LaY₄Al₅ (space group P4/mmm, #123)
functional: DFT (r2SCAN)
ρλ product along the least favorable axis: 47.1 ×10⁻¹⁶ Ω m²

MgMn2B6 (space group Immm)
functional: DFT (r2SCAN)
ρλ product along the least favorable axis: 25.5 ×10⁻¹⁶ Ω m²

yttrium disilicide (space group P6/mmm, #191)
functional: DFT (r2SCAN)
Y 4d PDOS per atom integrated over occupied states: 2.3
centre of gravity of the occupied Y 4d states with respect to the Fermi energy: -2.98 eV
Si 3p PDOS per atom integrated over occupied states: 2.9
centre of gravity of the occupied Si 3p states with respect to the Fermi energy: -4.42 eV

hcp yttrium trihydride (space group P6₃cm, #185)
functional: DFT (r2SCAN)
conduction-band effective mass parallel to the ab plane: 0.46 mₑ
electron effective mass along c: 0.51 mₑ